{"formula": "CH₃OH on Mo(321) with 9.0 preadsorbed CO per nm²", "case": "in-plane cell area 1.11 nm²", "xc": "rev-vdW-DF2", "remark": "the layer has a lower arrangement that the search missed; the search may have missed a lower arrangement of the layer", "smallest bond length between O of the adsorbate and Mo of the surface [Å]": 2.16, "longest carbon-hydrogen bond length in the adsorbate [Å]": 1.10, "d_C–O of the adsorbed species [Å]": 1.45, "d_O–H of the adsorbed species [Å]": 1.01}